Simulation summary

When CuAlF6 [R-3] is calculated with HSE, the calculated widest DOS gap near the Fermi level EF is 6.332 eV, the calculated energy separation between the highest filled and lowest empty states is 3.649 eV and the maximum atom-resolved spin moment is 1.274 Bohr magnetons. When a zirconium atom occupying a palladium lattice site in PdTe2 (palladium ditelluride) [P-3m1] (1 out of 9) is calculated with GGA-PBEsol, the density of states within about 0.4 eV of the Fermi energy is 0.475 states/eV per atom. When a sodium atom occupying a tin lattice site in NiAs-type SnPt (1 out of 16) is calculated with r²SCAN+D3(BJ)-ATM, the density of states within about 0.4 eV of the Fermi energy is 0.334 states/eV per atom. When a (100)-oriented surface of Au6PdMg [I4/mmm] (thickness t = 8.0 Å) is calculated with HSE (remark: doubtful: it includes the strain energy of another functional's geometry), the surface energy γ is 1.1 J/m^2. When a lead atom occupying a tin lattice site (next to 4 S and 2 Se) in a sheet of Sn2HfS3Se3 (with 25% lead) is calculated with GGA-PBEsol, the calculated energy separation between the highest filled and lowest empty states is 0.000 eV. When Pb3SnS4 [Amm2] is calculated with r²SCAN+rVV10, the calculated widest DOS gap near the Fermi level EF is 1.004 eV and the calculated energy separation between the highest filled and lowest empty states is 1.004 eV. When a (010)-oriented surface of ZnCd2PbSe4 [Cm] (thickness t = 4.2 Å) is calculated with HSEsol, the calculated VBM–CBM gap is 3.2 eV. We ran r²SCAN-L on ScY5P2As3Sb [Cm] and found that its density of states within about 0.4 eV of the Fermi energy is 0.108 states/eV per atom.